crystal, symmetry, method, remark, limiting driving force for water splitting at pH 7 on the most stable surface (G0W0) [eV]
SrSm₂S₂F₄(001), I4/mmm, band alignment in G0W0 (on r2SCAN's bands), about 1.2 eV more on a face of like energy, -0.29